Simulation summary

BiInTe (Pnma, No. 62), (001)-oriented surface
functional: r2SCAN+rVV10
semilocal electron affinity: 4.27 eV
semilocal ionisation energy: 5.03 eV

Bi$_{3}$InO$_{6}$ (R-3, No. 148), (21-34)-oriented surface
functional: r2SCAN+rVV10
semilocal electron affinity: 2.52 eV
semilocal ionisation energy: 5.13 eV

scheelite-type BaMoO4 (I41/a), (001) surface
functional: r2SCAN+rVV10
semilocal electron affinity: 2.87 eV
semilocal ionisation energy: 7.29 eV

defect chalcopyrite ZnAl$_{2}$Te$_{4}$, (100)-oriented surface
functional: r2SCAN+rVV10
remark: about 0.4 eV less on a face of like energy
semilocal electron affinity: 4.12 eV
semilocal ionisation energy: 6.02 eV

CuAlTe$_{2}$ (I-42d, No. 122), (110)-oriented surface
functional: r2SCAN+rVV10
semilocal electron affinity: 3.31 eV
semilocal ionisation energy: 4.98 eV

ScInTe$_{3}$ (Cmc2$_{1}$, No. 36), (010)-oriented surface
functional: r2SCAN+rVV10
semilocal electron affinity: 4.66 eV
semilocal ionisation energy: 5.31 eV

BaSrCaWO$_{6}$ (Cm, No. 8), (010)-oriented surface
functional: r2SCAN
semilocal electron affinity: 2.44 eV
semilocal ionisation energy: 5.98 eV

SrPO$_{3}$F (P2$_{1}$/c, No. 14), (001)-oriented surface
functional: r2SCAN
remark: about 0.5 eV less on a face of like energy
semilocal electron affinity: 1.29 eV
semilocal ionisation energy: 7.50 eV

Ag$_{2}$VO$_{2}$(PO$_{4}$) (C2/m, No. 12), (201)-oriented surface
functional: r2SCAN
remark: the crystal distorts in a learned potential
semilocal electron affinity: 4.69 eV
semilocal ionisation energy: 6.84 eV

SiTe$_{2}$ (Fdd2, No. 43), (110)-oriented surface
functional: r2SCAN+rVV10
semilocal electron affinity: 4.05 eV
semilocal ionisation energy: 5.37 eV

K$_{3}$Sc(PO$_{4}$)$_{2}$ (P-3m1, No. 164), (0001)-oriented surface
functional: r2SCAN+rVV10
remark: the crystal distorts in a learned potential
semilocal electron affinity: 1.01 eV
semilocal ionisation energy: 5.73 eV

CaAlO(BO$_{3}$) (Ccc2, No. 37), (010)-oriented surface
functional: r2SCAN+rVV10
semilocal electron affinity: 1.25 eV
semilocal ionisation energy: 6.60 eV

Mg$_{4}$TeSe$_{2}$S (P-4m2, No. 115), (100)-oriented surface
functional: r2SCAN+rVV10
semilocal electron affinity: 3.33 eV
semilocal ionisation energy: 5.82 eV

MgHgCd$_{2}$S$_{4}$ (I-42m, No. 121), (110)-oriented surface
functional: r2SCAN+rVV10
semilocal electron affinity: 4.66 eV
semilocal ionisation energy: 6.32 eV

In$_{2}$S$_{3}$ (R-3c, No. 167), (0001)-oriented surface
functional: r2SCAN+rVV10
semilocal electron affinity: 5.92 eV
semilocal ionisation energy: 7.00 eV

CdIn2Se4 (I-42m), (001) surface
functional: r2SCAN+rVV10
remark: about 0.7 eV more on a face of like energy
semilocal electron affinity: 4.52 eV
semilocal ionisation energy: 5.72 eV

BaGeSi$_{3}$O$_{9}$ (P-6c2, No. 188), (11-20)-oriented surface
functional: r2SCAN
semilocal electron affinity: 3.66 eV
semilocal ionisation energy: 8.48 eV

SmMoO4Br (C2/m), (001) surface
functional: r2SCAN+rVV10
remark: 4f levels left out
semilocal electron affinity: 5.20 eV
semilocal ionisation energy: 7.24 eV

cubic double perovskite Ba$_{2}$ScTaO$_{6}$, (100)-oriented surface
functional: r2SCAN
remark: from the mean of two faces 2.4 eV apart
semilocal electron affinity: 1.42 eV
semilocal ionisation energy: 5.05 eV

MgHg$_{4}$Te$_{5}$ (I-4m2, No. 119), (001)-oriented surface
functional: r2SCAN+rVV10
semilocal electron affinity: 4.89 eV
semilocal ionisation energy: 4.99 eV

AuSiP (R3m), (11-20) surface
functional: r2SCAN+rVV10
semilocal electron affinity: 4.90 eV
semilocal ionisation energy: 5.95 eV

Ag2HgGeTe3S (Cm), (221) surface
functional: r2SCAN+rVV10
remark: from the mean of two faces 0.4 eV apart; a learned potential puts a cut that couldn't be used 0.06 J/m² lower
semilocal electron affinity: 4.87 eV
semilocal ionisation energy: 5.25 eV

Zn$_{3}$SeS$_{2}$ (Cmc2$_{1}$, No. 36), (110)-oriented surface
functional: r2SCAN+rVV10
semilocal electron affinity: 3.67 eV
semilocal ionisation energy: 6.15 eV

scheelite-type BaWO$_{4}$ (I4$_{1}$/a, No. 88), (001)-oriented surface
functional: r2SCAN+rVV10
semilocal electron affinity: 2.15 eV
semilocal ionisation energy: 7.35 eV